r²SCAN predicts that Mn2YSi2C (space group No. 123) has an electrons per atom (filled shells, C 2p) of 3.3 and a band centre from the Fermi level (filled shells, C 2p) of -4.25 eV.
GW (G0W0 from r²SCAN) predicts that NaNbO2 (space group P63/mmc) has a theoretical band gap of 2.33 eV.
r²SCAN predicts that Hf4SiC2S (space group No. 187) has a states at the Fermi level per eV per atom of its element (Hf 5d) of 0.50, a states at the Fermi level per eV per atom of its element (Si 3p) of 0.49, a states at the Fermi level per eV per atom of its element (C 2p) of 0.10 and a states at the Fermi level per eV per atom of its element (S 3p) of 0.063.
r²SCAN+rVV10 predicts that ThNI (space group No. 129) has a shear modulus of 29.1 GPa, a Young's modulus of 69.9 GPa, a Poisson ratio of 0.20, a density of 7.92 g/cm³, a hydrostatic bulk modulus of 26.3 GPa and a universal anisotropy index of 4.3.
r²SCAN shifted to the HSE06 gap + spin-orbit coupling gives PbRaBr4 (space group No. 123) a refractive index at 589 nm (across c) of 2.15 and a refractive index at 589 nm (along c) of 2.12.
r²SCAN predicts that Ti2MnIr2AuGa2 (space group Pmm2) has a volume of 14.8 Å³/atom.
r²SCAN predicts that ZnCr4GeN2 (space group No. 187) has a theoretical band gap of 0.00 eV.
HSE06 gives Sc2Se3 (space group P21/m) a theoretical least direct gap of 1.78 eV, a theoretical band gap with spin-orbit coupling of 1.64 eV and a theoretical least direct gap with spin-orbit coupling of 1.65 eV. Experiment gives Sc2Se3 (Fddd) a band gap of 2.13 eV.
r²SCAN+rVV10 gives C18S2F10 (space group No. 2) a distance to the next valence band of 0.01 eV.
r²SCAN predicts that CrScLa2Se6 (space group No. 14) has an electron mass (along b) of 0.62 m_e, an electron mass (at 8° from a) of 0.84 m_e and an electron mass (at 8° from the normal to the ab plane) of 1.9 m_e.
r²SCAN gives RhTl2Rb2O6 (space group No. 12) a magnetisation of 0.063 T and a spin polarisation at Fermi level of -100 %.
r²SCAN+rVV10 shifted to the HSE06 gap predicts that C2H2K2N8O5 (space group Pnna) has a theoretical onset above band gap of 0.06 eV, an onset of direct absorption at 10 per μm of 3.69 eV, a direct absorption at 589 nm of 0.00 per μm and an efficiency of an ideal solar cell 0.5 μm thick by direct absorption of 10.8 %.
r²SCAN predicts that MgPd2Ag2 (space group C2/m) has an interband ε2 (3 eV) of 8.6 and an interband ε2 (5 eV) of 4.0.
r²SCAN+U predicts that Mn2P2O7 (space group No. 14) has an elastic constant (C46) of -14.8 GPa.
r²SCAN+rVV10 gives SnCs2IBr3 (space group No. 107) a band centre from the valence band top (filled shells, I 5p) of -2.27 eV, an electrons per atom (filled shells, Br 4p) of 5.5 and a band centre from the valence band top (filled shells, Br 4p) of -3.33 eV.
r²SCAN gives ScAgS2 (space group No. 166) an elastic constant (C11) of 86.2 GPa, an elastic constant (C12) of 30.2 GPa, an elastic constant (C13) of 46.9 GPa, an elastic constant (C33) of 218 GPa, an elastic constant (C44) of -0.1 GPa and an elastic constant (C14) of 2.6 GPa.
r²SCAN gives BaCrS3 (space group Pnma) a states at the Fermi level per eV per atom of its element (Ba 5d) of 0.037, a states at the Fermi level per eV per atom of its element (Cr 3d) of 0.41 and a states at the Fermi level per eV per atom of its element (S 3p) of 0.33.
r²SCAN gives K3Ca2TaO6 (space group C2/m) a mean electron effective mass of 0.90 m_e.
r²SCAN predicts that Sr3Ag8Zn3 (space group C2/m) has a mean Bader charge (Sr) of 1.38 e, a mean Bader charge (Ag) of -0.50 e and a mean Bader charge (Zn) of -0.05 e.
r²SCAN+rVV10 predicts that LaSb2P (space group No. 6) has a field gradient Vzz (La) of 8.42 ×10²¹ V/m², a field gradient's asymmetry (La) of 0.63, a quadrupole coupling size (La) of 42.0 MHz, a highest NQR line (La) of 8.61 MHz, a field gradient Vzz (P) of 12.0 ×10²¹ V/m² and a field gradient's asymmetry (P) of 0.01.
r²SCAN predicts that Mn2Zr2Si2C (space group No. 12) has a plasma frequency of 2.30 eV, a rms Fermi velocity of 2.49 ×10⁵ m/s, a resistivity times mean free path of 25.4 ×10⁻¹⁶ Ω m², a lowest plasma frequency of 1.88 eV, a highest plasma frequency of 2.55 eV and a resistivity times mean free path along best axis of 22.2 ×10⁻¹⁶ Ω m².
r²SCAN+U+rVV10 gives VPbTlBr6 (space group No. 149) a hole mass (in the ab plane) of 4.9 m_e and a hole mass (along c) of 2.2 m_e.
r²SCAN+rVV10 gives TlK2BSe3 (space group No. 11) an electrons per atom (filled shells, K 3p) of 6.0, a band centre from the valence band top (filled shells, K 3p) of -13.60 eV, an electrons per atom (filled shells, Tl 6s) of 1.9, a band centre from the valence band top (filled shells, Tl 6s) of -4.36 eV, an electrons per atom (filled shells, Tl 6p) of 1.1 and an electrons per atom (filled shells, B 2p) of 2.3.
r²SCAN+rVV10 gives BiTlI4 (space group No. 15) a nearest neighbours (Bi–I) of 3.02 Å and a nearest neighbours (Tl–I) of 3.39 Å.
r²SCAN gives NaAgS2O3·H2O (space group No. 7) a mean electron effective mass of 0.48 m_e.
r²SCAN+rVV10 predicts that ZrAgKSe3 (space group No. 11) has a volume of 25.4 Å³/atom.
r²SCAN gives Mo4Ta5Ti (space group No. 123) a log moment slope with log volume of 10.5 and a hydrostatic bulk modulus of 207 GPa.
r²SCAN predicts that AlCe3 (space group No. 221) has a mean Bader charge (Ce) of 0.44 e and a mean Bader charge (Al) of -1.33 e.
r²SCAN predicts that Y4CPS2 (space group No. 10) has a width of hyperbolic range of 0.00 eV and a mean interband ε2 from 800 to 2500 nm of 0.89.
r²SCAN predicts that InBa6Ge2 (space group No. 71) has a mean Bader basin volume (Ba) of 37.6 Å³, a mean Bader basin volume (In) of 66.6 Å³ and a mean Bader basin volume (Ge) of 43.4 Å³.
r²SCAN gives Au5MgGe (space group No. 123) a plasma frequency of 6.97 eV, a rms Fermi velocity of 10.1 ×10⁵ m/s, a resistivity times mean free path of 10.6 ×10⁻¹⁶ Ω m², a lowest plasma frequency of 6.62 eV, a highest plasma frequency of 7.14 eV and a resistivity times mean free path along best axis of 10.2 ×10⁻¹⁶ Ω m².
r²SCAN+rVV10 predicts that TlRbCs2Cl4 (space group No. 10) has a volume of 37.2 Å³/atom.